DFT results

Q: What does r2SCAN give for La2Fe5Ni12 (C2/m, no. 12)?
A: The formation energy is -0.15 eV/atom.

Q: What does r2SCAN+U give for LiPdCrF6 (P-31c, no. 163)?
A: The formation energy is -2.56 eV/atom.

Q: What does r2SCAN give for LiMnSe2 (P-6m2, no. 187)?
A: The formation energy is -0.89 eV/atom.

Q: What does r2SCAN give for ZrNiP (P63/mmc, no. 194)?
A: The formation energy is -1.25 eV/atom.

Q: What does r2SCAN+rVV10 give for K4Ra2SnAs4 (P61, no. 169)?
A: The formation energy is -0.82 eV/atom.

Q: What does r2SCAN+rVV10 give for Ru3Nb3Te8 (R3, no. 146)?
A: The formation energy is -0.38 eV/atom.

Task: estimate the r2SCAN+U result for Na2FeVO4 (P2/m).
Answer: formation energy -2.07 eV/atom

Q: What does r2SCAN give for Ca3Ga2P4 (Pnnm, no. 58)?
A: The formation energy is -1.05 eV/atom.

Task: estimate the PBE result for CsPb2Br2Cl3 (C2/c, no. 15).
Answer: formation energy -1.33 eV/atom

Task: estimate the r2SCAN+D4 result for As2Te (P2/c).
Answer: formation energy 0.06 eV/atom

Q: What does r2SCAN give for Tl2OF2 (Pnma, no. 62)?
A: The formation energy is -1.54 eV/atom.

Task: estimate the r2SCAN result for Y2Au2In (P4/mbm, no. 127).
Answer: formation energy -0.91 eV/atom